compound & space group & system & theory & remark & result \\
\hline
a-InGaZnO$_{4}$ cooled at a rate of 3 × 10¹² K/s & - & O atom (bonded to 2 In and 1 Zn; to 2 In, 1 Ga and 1 Zn without the defect; 1.54 Å from the defect) at interstitial H (charge -1; as a hydroxyl; nearest metals Ga at 2.4 Å, Ga at 2.4 Å, Zn at 2.5 Å, In at 3.1 Å and In at 3.2 Å) & LAK on r²SCAN geometries & such values missed their lab check; a learned potential made the glass; metals trap two of the electrons, and in HSE06 such forms are almost never as stable as charge +1; includes a lasting rearrangement of the glass & ¹⁷O quadrupole coupling constant (C_Q) -2.36 MHz \\
bare (110) face of tungsten & - & HfCl4 adsorbed on a full inhibitor layer of diethyl disulfide (bound by Et2S2 → 2 C2H5S*; 2.7 per nm²), less one molecule per cell,, 1.48 nm² cell & transition-state theory on rev-vdW-DF2//r²SCAN+rVV10 & not checked against measurements; it binds more strongly between the inhibitors; with estimated vibrations & E$_{a}$(molecular desorption, 250 °C) in the Arrhenius rate law 0.39 eV; log10 of the molecular desorption rate constant in s⁻¹ at 150 °C 11.8; log10 of the molecular desorption rate constant in s⁻¹ at 250 °C 12.7 \\
SiH$_{3}$SiH$_{2}$SiH$_{2}$/CoSi$_{2}$(111) (Si termination, CH$_{2}$CHCH$_{2}$ precoverage 6.3 nm⁻²) & - & 1.12 nm² cell & rev-vdW-DF2 & this method missed its lab check on clean surfaces; the surface itself rearranges; the layer rearranges into a higher form than its reference, and a lower one may exist; an adsorbed state may be short-lived; the search may have missed a lower arrangement of the layer & formation energy with SiH$_{4}$(g) and H$_{2}$(g) as reference states 0.90 eV \\
hydrogenated amorphous silicon carbonitride (SiCN:H) with 39% H (modelled as Si36N22C28H54) & - & one N2 molecule, at one cell's bottleneck, centred 2.04 Å from the nearest atom of the undisturbed glass, closest contact N to H 2.09 Å & transition-state theory on r²SCAN+rVV10 & not checked against measurements; the glass is a bond-switching model; the top is approximate, as no saddle converged; uncertain by an order of magnitude or more; a real film may be far more permeable & base-10 logarithm of the gas permeability of that cell in mol/(m·s·Pa) at 25 °C in the dilute limit -23.4; base-10 logarithm of the gas permeability of that cell in mol/(m·s·Pa) at 200 °C in the dilute limit -20.3; base-10 logarithm of the gas permeability of that cell in mol/(m·s·Pa) at 400 °C in the dilute limit -18.7 \\
first transition state in the aqueous cleavage of the Si-N bond of Si(NH2)2F-NHSiH3 (a cluster model of silicon nitride) by acid hydrolysis with H3O⁺ & - & 4 further explicit waters, etchant at 1 mol/L, associative path; at this point: Si-O forms & B3LYP-D4/C-PCM & - & length of the Si–N bond to the leaving group 1.693 Å; imaginary frequency magnitude 55 cm^-1; d(Si–O) of the forming bond 2.703 Å; angle θ between the incipient bond and the bond to the leaving group (LG) 84 degrees \\
Mo self-diffusion along the Σ3 (110) twist grain boundary in bcc Mo & - & - & RPBE & the same calculation in r2SCAN missed its lab check & activation energy for diffusion along [1-12] (including any defect formation energy) 3.45 eV; activation energy for diffusion along [1-1-1] (including any defect formation energy) 3.31 eV; activation energy in the easiest direction minus the bulk value -0.64 eV \\
NiAl & Pm-3m & in tension along [110], other stresses relaxed & DFT (r2SCAN) & - & ρv² of the slowest elastic wave at 7.5% elongation 10.8 GPa \\
a-Si$_{3}$N$_{4}$ with 4.3 NH$_{2}$/nm² and 4.3 NH/nm² & - & reaction N-H* + RuCp2 → N-Ru(C5H5)* + CpH (RuCp2 = bis(cyclopentadienyl)ruthenium) at a full inhibitor layer of acetic acid (bound by AcOH + NH2* → C2H3O2* + NH3; 4.3 per nm²), less one molecule per cell,, 1.16 nm² cell & rev-vdW-DF2//r²SCAN+rVV10 & not checked against measurements; its edge-sharing tetrahedra may be unusually reactive; one patch of a glass that a learned potential made; the slab has a lower form & apparent activation energy relative to the separated reactants 2.67 eV; E$_{a}$ from the adsorbed state 3.36 eV; shift of the transition-state energy by the inhibitor, inhibited less uninhibited surface, each at its best site 0.95 eV; reaction energy before product desorption, relative to the separated reactants 1.90 eV; ΔE$_{r}$ for non-interacting reactants going to non-interacting products 2.34 eV \\